compound & case & method & remark & ¹⁷O QCC (C_Q) [MHz] \\
\hline
low-density a-InGaZnO$_{4}$ model with ρ = 4.75 g·cm⁻³ & O atom (bonded to 1 In, 1 Ga and 1 Zn; 3.20 Å from the defect) at interstitial H (charge -1; as H on metal; nearest metals In at 1.9 Å, In at 1.9 Å, Ga at 3.2 Å, Ga at 3.2 Å and Zn at 3.3 Å) & HSE06 on r2SCAN geometries & such values missed their lab check; a learned potential made the glass; usually not the lowest form at this charge; includes a lasting rearrangement of the glass & 5.30 \\